## Nb3W2 in I4/mmm
DFT (PBEsol) results
K$_{0}$: 233 GPa

## AlH$_{6}$Y in R$\bar{3}$m
PET-MAD-S 1.6 (machine-learned potential) results
K$_{0}$: 60 GPa

## Pd$_{2}$Si$_{3}$ in P6$_{3}$/mmc
DFT (PBEsol) results
K$_{0}$: 153 GPa

## GaRhRuSc in F$\bar{4}$3m
hybrid DFT (HSE06) results
K$_{0}$: 185 GPa

## calcite-type gallium orthoborate
DFT (r2SCAN) results
K$_{0}$: 213 GPa

## As$_{6}$Cd$_{2}$Ge$_{3}$Zn in C2
PET-MAD-S 1.6 (machine-learned potential) results
K$_{0}$: 62 GPa

## Nb$_{2}$V$_{3}$Zn in Amm2
PET-OMAD-S (machine-learned potential) results
K$_{0}$: 155 GPa

## HfPdRhSn in F$\bar{4}$3m
DFT (r2SCAN) results
K$_{0}$: 178 GPa

## Ag$_{2}$PdTi in Pmmn
MACE-MPA-0 (machine-learned potential) results
K$_{0}$: 121 GPa

## BeCd$_{3}$S$_{2}$Te$_{2}$ in R3m
DFT (PBEsol) results
K$_{0}$: 53 GPa

## GaH$_{5}$K$_{2}$ in P4/mmm
PBEsol+D3(BJ) results
K$_{0}$: 24 GPa

## CdSe$_{4}$Sn$_{3}$ in P4/mmm
PET-OMat-S (machine-learned potential) results
K$_{0}$: 49 GPa

## Ag$_{2}$BGaS$_{4}$ in I$\bar{4}$
PET-OMat-S (machine-learned potential) results
K$_{0}$: 72 GPa

## Al$_{2}$Au$_{2}$MgSr in P$\bar{3}$m1
SevenNet-0 (machine-learned potential) results
K$_{0}$: 61 GPa

## Ni$_{3}$RuY$_{4}$ in P4/mmm
PET-OMat-S (machine-learned potential) results
K$_{0}$: 87 GPa

## CaPN in P21/m
DFT (PBEsol) results
K$_{0}$: 77 GPa

## CaO (burnt lime)
DFT (PBEsol) results
K$_{0}$: 116 GPa
experiment: bulk modulus 105.9 GPa (lime, adiabatic, ultrasonic)

## Pr$_{2}$Cu$_{2}$GeSn in P-6m2
SevenNet-l3i5 (machine-learned potential) results
K$_{0}$: 68 GPa

## BeCsI$_{5}$Mg in P1
PET-MAD-S 1.6 (machine-learned potential) results
K$_{0}$: 8 GPa

## I$_{4}$InNaRb$_{2}$ in P2/m
PET-OMAD-S+D3(BJ) (machine-learned potential) results
K$_{0}$: 17 GPa

## B$_{3}$N$_{2}$P in I$\bar{4}$m2
GFN1-xTB (tight binding) results
K$_{0}$: 277 GPa

## Ag$_{2}$CdS$_{3}$SeSn in Cm
HISS results
K$_{0}$: 55 GPa

## CaMg$_{2}$Ni$_{2}$ in I4/mmm
MACE-MPA-0 (machine-learned potential) results
K$_{0}$: 56 GPa

## Al$_{2}$As$_{2}$Ga$_{3}$P$_{3}$ in R3m
PET-OMAD-S (machine-learned potential) results
K$_{0}$: 74 GPa